First-principles data

formula; space group; case; functional; remark; result
Ga2TeSe; C2/m; sheet, 2 layers; r2SCAN+rVV10; -; cleavage energy 0.25 J/m²
orthorhombic Ag2Au2AsF (010) surface; Fdd2; 10.7 Å thick layer; PBEsol; -; "mean distance to the nearest neighbour 2.392 Å; distance between the film's outermost nuclei 9.225 Å; shortest distance between two atoms 2.263 Å"
tetragonal Mg2HfO4; I41/amd; Mg_Hf^{×}, 28-atom cell, chemical potentials of the pure elements; MS-B86bl; -; defect formation energy 7.53 eV
Zr4PdAg; P4/mmm; neutral Pd-on-Zr antisite (13-fold site), 24-atom cell, from the pure elements; SCAN+rVV10; doubtful: it includes the strain energy of another functional's geometry; defect formation energy 0.59 eV
CsMg2Zn2As3; P-4m2; neutral As vacancy (4-fold site), 32-atom cell; DD-r2SCANH; doubtful: a missing or small moment may come from starting with too little spin, or none; "calculated widest gap near the Fermi level 0.503 eV; calculated gap between filled and empty levels 0.000 eV; net spin moment of the cell 0.000 μB; largest spin moment on one atom 0.000 μB"
Cs2TcBr4I2; I4/mmm; (100) surface, 15.5 Å film; HISS; -; work function 6.19 eV
tetragonal BaPt2As2 (100) surface; I4/mmm; 4.5 Å thick layer; r2SCAN; -; work function 3.64 eV
tetragonal SrVCoP2; I-4m2; -; MACE-MPA-0 (machine-learned potential); -; energy of formation -0.84 eV per atom